Calculated properties

Q: What does r²SCAN+rVV10 give for H2 adsorbed on a full inhibitor layer of aniline (bound by aniline + OH* → C6H6N* + H2O; 4.5 per nm²) on OH-terminated amorphous Al2O3 (7.2 OH nm⁻²) (simulation cell cross-section 1.11 nm²) (remark: this method missed its lab check on layers' densities and losses; one patch of a glass that a learned potential made; the slab has a lower form)?
A: The adsorption energy for molecular (undissociated) adsorption, negative if favourable is -0.06 eV.

Q: What does B2GP-PLYP-D3(BJ)//ωB97X-D3(BJ) give for the gas-phase dissociation Hf(MeCp)(NMe2)2 → Hf(MeCp)(NMe2) + NMe2 (remark: not checked against measurements; a ground state's spin is unsure)?
A: The BDE(0 K) is 4.08 eV.

Task: estimate the r²SCAN-D4//ωB97X-D3(BJ) result for the gas-phase dissociative electron attachment e⁻ + Nb(OEt)5 → Nb(OEt)4 + OEt⁻ (remark: not checked against measurements).
Answer: thermodynamic energy threshold E_thr at 0 K 2.34 eV

Task: estimate the RPBE result for interstitial B at the Σ5 (310)[001] symmetric tilt grain boundary in CsCl-type RuAl (1.18 solute atoms per nm²) (remark: not checked against measurements).
Answer: ΔE_seg, most stable site, referenced to the like site in bulk RuAl (negative for binding) -1.27 eV

Task: estimate the rev-vdW-DF2//r²SCAN+rVV10 result for the etch step (*Si)3SiH + H2O(g) + NH3(g) → (*Si)3Si(OH) + H2(g) + NH3(g) (H2O replacing H, with NH3 as the proton's relay) on Si(111):H with one H per top Si (1.15 nm^2 surface supercell) (remark: not checked against measurements).
Answer: ΔE_co-ads of the two molecules prior to reaction (negative means binding) -0.51 eV, reaction energy at infinite separation of both reactants and products -0.59 eV, ΔE from separated reactants to adsorbed products, prior to desorption -0.82 eV and desorption energy of the two gaseous products together 0.23 eV

Task: estimate the PBEsol + Boltzmann transport with electron-phonon scattering result for half-Heusler HfRuSb (remark: the same calculation in r2SCAN missed its lab check on Hall coefficients for a constant mean free path).
Answer: low-field Hall coefficient R_0 at T = 295 K 2.53 ×10⁻¹⁰ m³/C and phonon-limited Hall mobility μ_H at 295 K 5.4 cm² V⁻¹ s⁻¹

Q: What does r²SCAN + T-matrix and Boltzmann transport give for a Cl substitutional on As in InAs (indium arsenide) (q = +2, n_def = 1 × 10²⁰ cm⁻³, no scattering by free carriers) (remark: this method missed its lab check on dopants that give free carriers; the defect's scattering is probably a little low; the host's gap nearly or wholly closes in this functional)?
A: The lattice thermal conductivity at 300 K with defect scattering from force-constant changes only is 10.7 W m⁻¹ K⁻¹.

Q: What does PBEsol ΔSCF on HSE06 geometries give for an O atom (bonded to 3 In at 2.05 to 2.12 Å; 4.1 Å into the amorphous In2O3 from the interface) in a stack of amorphous In2O3 with an amorphous HfO2 overlayer (remark: atoms' shifts narrowly missed their lab check; one small model of the interface)?
A: The E_B − ⟨E_B⟩ for O 1s (average taken inside the amorphous In2O3) is -0.76 eV, the initial-state contribution to the O 1s core-level shift relative to the mean line inside the amorphous In2O3 is -0.84 eV and the final-state contribution to the O 1s core-level shift relative to the mean line inside the amorphous In2O3 is 0.08 eV.

Task: estimate the CCSD(T)//PBE0-D3(BJ) result for the gas-phase reaction Co(MeCp)(CO)2 → Co(CO)2 + MeCp (remark: not checked against measurements; a large T1 diagnostic).
Answer: bond dissociation enthalpy, ΔH_298 393.7 kJ mol⁻¹

Q: What does r2SCAN give for the H interstitial near the interface between HfO2/SiO2 and Si0.5Ge0.5(001) strained to Si (3.0 Å into the amorphous SiO2 from interface 2, the first interface of SiO2 with HfO2, bonded to 1 O at charge +1, bonded to 1 Si at charge -1, Fermi level at the VBM of Si0.5Ge0.5, against H2 molecules) (remark: one site in one model; not checked against measurements)?
A: The formation energy, charge state -1 is 0.51 eV.

Q: What does r²SCAN+rVV10 give for Y-doped polar orthorhombic (Pca2_1) HfO2 with Y on 6.25% of cation sites, compensating vacancies on 1.56% and uncompensated vacancies on 3.12% of the O sites (zero stress, one Hf30Y2O61 special quasirandom structure (SQS)) (remark: an electronic state is unsure)?
A: The cell volume per cation is 33.34 Å³ and the mean anion polar displacement (fluorite reference) is 0.284 angstrom.

Task: estimate the r²SCAN+rVV10 on rescaled rev-vdW-DF2 geometries result for Ta in place of one Ru atom 3.9 Å below the stepped Ru(10-15) surface (remark: the same calculation in rev-vdW-DF2 missed its lab check on pure metals).
Answer: substitution energy of Ta for Ru relative to bulk Ta and bulk Ru -0.93 eV